Computed values

* CH3NH3TlGe2Cl6 (P1), carriers: holes: DFT-HSE06 smallest eigenvalue of the HSE06 hole effective mass tensor 0.41 m₀, largest principal hole effective mass (HSE06) 0.79 m₀, assured HSE06 hole DOS effective mass 0.55 m₀, HSE06 hole complexity factor 1.0, assured p-type complexity factor at the HSE06 level 1.0, smallest HSE06 direct gap between the top two valence bands near the band edge 1.07 eV
* CsTi2OTe2 (P4/mmm): DFT-r2SCAN weighted surface energy of the Wulff shape 0.44 J/m², relative area of the most exposed facet family in the Wulff construction 40 %, Wulff shape flatness 2.03, elongation of the equilibrium morphology 1, equilibrium crystal shape (ECS) sphericity Ψ 0.86, formation energy of a 5 nm nanoparticle -1.596 eV/atom
* WTiO5 (C2/m): DFT-HSE06 computed direct gap E_g^dir 3.70 eV
* HfSr4O6 (R-3c): DFT-HSE06 computed direct gap E_g^dir 5.37 eV
* ZnMn3B4 (Pmmm): DFT-PBEsol ΔE_f -0.33 eV/atom
* AlZr8 (I4/mmm): DFT-r2SCAN volume 22.4 A^3/atom
* Sc6PtCl10 (P-1): DFT-HSE06 computed band gap 1.20 eV
* Re2Ta3 (I4/mmm), NM calculation: DFT-r2SCAN density 18.42 g/cm3, cohesive energy E_c 8.16 eV/atom, electronic DOS g(E_F) 0.238 per eV per atom
* PtCd3 (Pm-3m): DFT-r2SCAN volume 18.5 A^3/atom
* PdF2-type MgF2: DFT-HSE06 computed direct gap E_g^dir 9.39 eV [experiment: MgF2 (P42/mnm): band gap 12.2 eV]
* Ta2LaCsO7 (Pmc21): DFT-HSE06 net spin moment 0.00 Bohr magnetons per atom
* Ga4La2O9 (Pnma): r2SCANh computed direct gap E_g^dir 4.42 eV, density 6.01 g/cm3
* IrTi8Ga7O28 (P1): DFT-HSE06 ΔE_f -2.45 eV/atom
* tetragonal As2O5: DFT-r2SCAN ΔE_f -1.21 eV/atom [experiment: As2O5 (orthorhombic, P212121): formation enthalpy -924.9 kJ/mol (298.15 K)]
* CaPbSiO5 (C2/c): DFT-HSE06 computed band gap 3.33 eV
* BeZnCd2Te4 (Pc): DFT-PBEsol computed direct gap E_g^dir 1.39 eV